DFT results

When the initial uptake of bis(ethylcyclopentadienyl)ruthenium with no inhibitor on disordered RuO2 layer on Ru(0001), with 3.8 OH per nm² (a model of ruthenium's native oxide) versus methylated amorphous SiO2 (a model of SiOCH), with 2.8 Si-CH3 and 1.4 OH per nm² (precursor at 10 Pa) is calculated with transition-state theory on rev-vdW-DF2//r2SCAN+rVV10 (no better than guessing on published processes) (remark: this method missed its lab check on sticking probabilities; first steps on ideal surfaces, not a film's selectivity; one patch of a glass that a learned potential made; the limits are for a further step that takes 1 s or no time; the slab may have a lower form; this approach missed its lab check on selectivity; uptake on SiOCH may be too high; uptake on oxidised Ru is rough), the lower limit of log10 of the uptake rate on oxidized Ru over that on SiOCH at 150 °C is 16.8, the lower limit of log10 of the uptake rate on oxidized Ru over that on SiOCH at 250 °C is 13.3, the lower limit of log10 of the uptake rate on oxidized Ru over that on SiOCH at 350 °C is 8.3, the upper limit of the common logarithm of the ratio of the uptake rate on oxidized ruthenium to that on SiOCH at 150 °C is 19.8, the upper limit of the common logarithm of the ratio of the uptake rate on oxidized ruthenium to that on SiOCH at 250 °C is 15.1 and the upper limit of the common logarithm of the ratio of the uptake rate on oxidized ruthenium to that on SiOCH at 350 °C is 12.0.